DFT results

According to rev-vdW-DF2 on r²SCAN+rVV10 geometries, the reaction Si-O + HBr → Si-Br + H-O of one molecule with one Si-O bond in non-crystalline SiO2 with 1 mol of OH per 6 mol of Si (simulation cell Si36O75H6) (mean value for 3 representative bonds) (remark: barely checked against measurements; the glass is a bond-switching model; probably about 0.2 eV too low, to judge by coupled cluster on molecules; at some sites the attacked bond doesn't fully break; at some sites a higher saddle may lie on the way) has a ΔE‡ (relative to the separated gas molecule and glass) of 1.72 eV and an E_TS − E(lowest state of the molecule beside the bond) of 1.56 eV.
According to rev-vdW-DF2 on r²SCAN+rVV10 geometries, the reaction Si-CH3 + H2S → Si-SH + CH4 of one molecule with one Si-CH3 bond in methylated silica glass (SiCOH) with three Si atoms per methyl group (simulation cell Si30C10O55H30) (attack on Si bonded to 3 O and 1 C, cleaving one typical 1.83 Å bond to C that carries 3 H and 1 Si, at 110°, 111° and 112° to that bond) (remark: barely checked against measurements; the glass is a bond-switching model; probably about 0.2 eV too low, to judge by coupled cluster on molecules) has a ΔE‡ (relative to the separated gas molecule and glass) of 2.35 eV and an E_TS − E(lowest state of the molecule beside the bond) of 2.79 eV.
According to r²SCAN+rVV10, the reaction Sr-O + NH3 → Sr-NH2 + H-O of one molecule with one Sr-O bond in amorphous SrTiO3 (at one 2.61 Å bond picked for a low product, with the attacked Sr bonded to 8 O, and the leaving O to 1 Ti and 3 Sr at angles of 87°, 104° and 159° to the bond) (remark: barely checked against measurements; a learned potential made the glass; other bonds change too; probably about 0.2 eV too low, to judge by coupled cluster on molecules; the search is unsure in glasses with a metal; the attacked bond doesn't fully break) has a ΔE‡ (relative to the separated gas molecule and glass) of 0.42 eV and an E_TS − E(lowest state of the molecule beside the bond) of 0.25 eV.
According to rev-vdW-DF2 on r²SCAN+rVV10 geometries, the reaction Si-Si + NH3 → Si-NH2 + H-Si of one molecule with one Si-Si bond in a-SiO_x with x = 1.75 (simulation cell: Si40O70) (one bond selected for low TS energy, r = 2.37 Å, CN(attacked Si) = 2 O + 2 Si, CN(leaving Si) = 3 O + 1 Si, angles to the bond at the leaving atom 103°, 112° and 117°) (remark: barely checked against measurements; the glass is a bond-switching model; other bonds change too; probably about 0.2 eV too low, to judge by coupled cluster on molecules) has a ΔE‡ (relative to the separated gas molecule and glass) of 2.23 eV and an E_TS − E(lowest state of the molecule beside the bond) of 2.55 eV.
According to PBE0-D3(BJ) on r²SCAN+rVV10 geometries, the reaction Si-Si + HCl → Si-Cl + H-Si of one molecule with one Si-Si bond in a-SiO_x with x = 1.5 (simulation cell: Si44O66) (one bond selected for low TS energy, r = 2.3 Å, CN(attacked Si) = 2 O + 2 Si, CN(leaving Si) = 3 O + 1 Si, angles to the bond at the leaving atom 107°, 108° and 116°) (remark: barely checked against measurements; the glass is a bond-switching model; other bonds change too; probably about 0.2 eV too low, to judge by coupled cluster on molecules) has a ΔE‡ (relative to the separated gas molecule and glass) of 0.86 eV and an E_TS − E(lowest state of the molecule beside the bond) of 1.25 eV.
According to HSE06-D3(BJ)//r²SCAN+rVV10, the reaction CCTBA → CO* + C11H10Co2O5* (dissociative adsorption) on bare monoclinic HfO2(-111) (1.31 nm² cell) (remark: r2SCAN+rVV10 missed its lab check on barriers; a higher saddle may lie on the way; a lower path may exist) has a TS energy vs. separated reactants of 0.76 eV.
According to PBE0-D3(BJ) on r²SCAN+rVV10 geometries, the reaction P=O + HCl → P(Cl)-OH of one molecule with one P=O bond in borophosphosilicate glass (Si28B6P4O75, B:P:Si = 3:2:14) (one site chosen for a low-lying TS, bond length 1.45 Å, attacked P neighbors: 4 O, double-bond O neighbors: 1 P) (remark: barely checked against measurements; the glass is a bond-switching model; probably about 0.2 eV too low, to judge by coupled cluster on molecules; the highest of 2 saddles) has a ΔE‡ (relative to the separated gas molecule and glass) of 0.61 eV and an E_TS − E(lowest state of the molecule beside the bond) of 1.09 eV.
At the rev-vdW-DF2 on r²SCAN+rVV10 geometries level, the reaction Ge-S + H2 → Ge-H + H-S of one molecule with one Ge-S bond in GeS2 in the amorphous state (site selected as typical, Ge–S distance 2.26 Å, first shell of 4 S for the attacked Ge and 2 Ge for the leaving S, Ge–S–Ge = 83°) (remark: barely checked against measurements; a learned potential made the glass; probably about 0.2 eV too low, to judge by coupled cluster on molecules) shows a ΔE‡ (relative to the separated gas molecule and glass) of 1.91 eV and an E_TS − E(lowest state of the molecule beside the bond) of 1.96 eV.